{"compound": "cubic perovskite PbMoO3", "system": "P = 4 GPa", "method": "PBEsol", "min. optical phonon freq. at Γ (imag. as negative) [cm-1]": 57.65}
{"compound": "cubic perovskite RbCdF3", "system": "under +0.75% shear between [001] and [110]", "method": "PBEsol", "min. optical phonon freq. at Γ (imag. as negative) [cm-1]": 53.20, "average high-frequency dielectric constant": 2.455, "directionally averaged long-wavelength refractive index": 1.567}
{"compound": "Cs2Pb2Cl3I3", "space_group": "P-4m2", "method": "PET-MAD-S 1.6 (machine-learned potential)", "min. optical phonon freq. at Γ (imag. as negative) [cm-1]": -71.14}
{"compound": "MgSc2GeO6", "space_group": "P21/c", "system": "at 5 GPa", "method": "PBEsol", "min. optical phonon freq. at Γ (imag. as negative) [cm-1]": 106.6, "average high-frequency dielectric constant": 4.593, "directionally averaged long-wavelength refractive index": 2.143}
{"compound": "Al2O3", "space_group": "R3m", "system": "-2.4% uniaxial strain along [0001]", "method": "PET-MAD-S 1.6+D3(BJ) (machine-learned potential)", "min. optical phonon freq. at Γ (imag. as negative) [cm-1]": 242.0}
{"compound": "Sn2CGe", "space_group": "P3m1", "method": "PET-OMat-S (machine-learned potential)", "min. optical phonon freq. at Γ (imag. as negative) [cm-1]": 54.19}
{"compound": "SrCaSn2O6", "space_group": "I-42m", "method": "PBE", "min. optical phonon freq. at Γ (imag. as negative) [cm-1]": -141.7}
{"compound": "rhombohedral double perovskite Ba2BiSbO6", "system": "under biaxial strain of +1.6% in the (10-10) plane, other dimensions fixed", "method": "MACE-MPA-0 (machine-learned potential)", "min. optical phonon freq. at Γ (imag. as negative) [cm-1]": 15.85}
{"compound": "Ga3Al2NSb4", "space_group": "Imm2", "method": "PET-OMAD-S (machine-learned potential)", "min. optical phonon freq. at Γ (imag. as negative) [cm-1]": -52.20}
{"compound": "WMoNi6", "space_group": "P-6m2", "method": "MACE-MPA-0 (machine-learned potential)", "min. optical phonon freq. at Γ (imag. as negative) [cm-1]": 85.04}
{"compound": "Hf3Ta2Al3", "space_group": "P6_3/mcm", "method": "MACE-MPA-0 (machine-learned potential)", "min. optical phonon freq. at Γ (imag. as negative) [cm-1]": 25.62}
{"compound": "Cu3TaAs2I2", "space_group": "Cmm2", "system": "P = 1.5 GPa", "method": "PET-MAD-S 1.6 (machine-learned potential)", "min. optical phonon freq. at Γ (imag. as negative) [cm-1]": 52.50}
{"compound": "TaNbC2", "space_group": "P-6m2", "system": "+0.8% biaxial strain in the (0001) plane", "method": "PBE", "min. optical phonon freq. at Γ (imag. as negative) [cm-1]": 199.6}
{"compound": "Ti2MoN3", "space_group": "Immm", "method": "PET-OMat-S (machine-learned potential)", "min. optical phonon freq. at Γ (imag. as negative) [cm-1]": -170.3}
{"compound": "CSi5", "space_group": "P-3m1", "method": "GFN1-xTB (tight binding)", "min. optical phonon freq. at Γ (imag. as negative) [cm-1]": -39.08}
{"compound": "AgHF2", "space_group": "R-3m", "method": "PBEsol", "min. optical phonon freq. at Γ (imag. as negative) [cm-1]": 106.9, "average high-frequency dielectric constant": 2.478}